Computed values

LDA gives a two-dimensional (2D) nanosheet of Ga3Se2Te (remark: doubtful: it includes the strain energy of another functional's geometry) a formation energy from the elements of -0.4 eV atom⁻¹.
r2SCAN+rVV10 gives Sb2Se2Te (No. 166) (remark: doubtful: it includes the strain energy of another functional's geometry) a formation energy from the elements of -0.2 eV atom⁻¹.
PBEsol gives PbSb2O6-type CaSb2O6 (P-31m) a formation energy from the elements of -2.0 eV atom⁻¹.
In experiments on Cl2Sr (Fm-3m), the formation enthalpy is -828.4 kJ/mol (298 K). PBEsol predicts that Cl2Sr (No. 58) has a formation energy from the elements of -2.5 eV atom⁻¹.
LDA gives Mo4S4SeTe3 (No. 156) a formation energy from the elements of -0.6 eV atom⁻¹.
optB88-vdW predicts that 1T-Se2Ti has a formation energy from the elements of -1.2 eV atom⁻¹.
PBE gives La4N3F3 (P2/m) (remark: doubtful: it includes the strain energy of another functional's geometry) a formation energy from the elements of -2.7 eV atom⁻¹.
PET-OMat-S (machine-learned potential) gives CMoNZr (No. 156) a formation energy from the elements of -0.7 eV atom⁻¹.
PET-OMAD-S (machine-learned potential) gives GeSi5W3 (No. 42) a formation energy from the elements of -0.4 eV atom⁻¹.
revPBE gives AsGaInSb (No. 156) (remark: doubtful: it includes the strain energy of another functional's geometry) a formation energy from the elements of -0.2 eV atom⁻¹.
SCAN predicts that NbTa (No. 129) (remark: doubtful: it includes the strain energy of another functional's geometry) has a formation energy from the elements of 0.0 eV atom⁻¹.
PW91 gives CTiZr (No. 160) (remark: doubtful: it includes the strain energy of another functional's geometry) a formation energy from the elements of -0.7 eV atom⁻¹.
MACE-MPA-0 (machine-learned potential) gives Zr3Ga2 (P4/mbm) a formation energy from the elements of -0.6 eV atom⁻¹.
PBEsol gives Ga2Sb2SeSTe4 (Imm2) a formation energy from the elements of -0.1 eV atom⁻¹.
PBEsol gives CdOS3Zn3 (No. 38) a formation energy from the elements of -0.8 eV atom⁻¹.
PET-OMat-S (machine-learned potential) predicts that Tl3AsSe3 (R3m) has a formation energy from the elements of -0.3 eV atom⁻¹.
revPBE predicts that CoIr2RuSi8 (No. 65) (remark: doubtful: it includes the strain energy of another functional's geometry) has a formation energy from the elements of -0.3 eV atom⁻¹.
PBE+D3(BJ) gives a two-dimensional (2D) nanosheet of Bi4Sb2Se9 (remark: doubtful: it includes the strain energy of another functional's geometry) a formation energy from the elements of -0.3 eV atom⁻¹.
PET-OMat-S (machine-learned potential) predicts that Ge4SiTa3 (No. 215) has a formation energy from the elements of 0.9 eV atom⁻¹.
PBE predicts that GeN4Si2 (No. 11) (remark: doubtful: it includes the strain energy of another functional's geometry) has a formation energy from the elements of -0.7 eV atom⁻¹.
PBE predicts that C2SiTi (No. 186) has a formation energy from the elements of -0.1 eV atom⁻¹.
PBE predicts that O3SnSr (No. 74) has a formation energy from the elements of -2.2 eV atom⁻¹.
r2SCAN gives As2In2MoW (No. 12) (remark: doubtful: it includes the strain energy of another functional's geometry) a formation energy from the elements of 0.2 eV atom⁻¹.
PBE+D3(BJ) predicts that MoSe3TeW (No. 12) has a formation energy from the elements of -0.5 eV atom⁻¹.
Experiment gives SrBr2 (P4/n) a formation enthalpy of -716 kJ/mol (298 K). PBEsol gives SrBr2 (Pnma) (remark: doubtful: it includes the strain energy of another functional's geometry) a formation energy from the elements of -2.3 eV atom⁻¹.
PBE predicts that TiSnP2N6 (Imm2) (remark: doubtful) has a formation energy from the elements of -0.3 eV atom⁻¹.
PBEsol gives Zn6SeSTe4 (C222) (remark: doubtful: it includes the strain energy of another functional's geometry) a formation energy from the elements of -0.5 eV atom⁻¹.
AM05 gives CSi22Sn (No. 38) a formation energy from the elements of 0.1 eV atom⁻¹.
PBEsol predicts that O8PbZr3 (No. 65) has a formation energy from the elements of -2.8 eV atom⁻¹.
r2SCAN+SOC predicts that CuPt-ordered AsGa2Sb (remark: doubtful: it includes the strain energy of another functional's geometry) has a formation energy from the elements of -0.3 eV atom⁻¹.
PBEsol gives Ba2ClP (No. 166) (remark: doubtful: it includes the strain energy of another functional's geometry) a formation energy from the elements of -1.7 eV atom⁻¹.
PBEsol predicts that IrSi2Ti (No. 11) has a formation energy from the elements of -0.7 eV atom⁻¹.